amorphous InGaZnO4 with a low mass density of 4.75 g cm⁻³, Ga atom (neighbours O at 1.83, 1.85 and 1.92 Å; H at 1.61 Å; nearest metal In at 2.90 Å; 1.61 Å from the defect) at interstitial H (charge -1; as H on metal; nearest metals Ga at 1.6 Å, In at 2.2 Å, Zn at 3.5 Å, Zn at 3.8 Å and In at 4.0 Å); HSE06 ΔSCF on r2SCAN geometries (remark: not checked against measurements; a learned potential made the glass; usually not the lowest form at this charge; without the cell's charged background, about 0.2 eV higher per unit of positive charge); Ga 2p core-level binding energy shift relative to the Ga average in the defect-free film -0.03 eV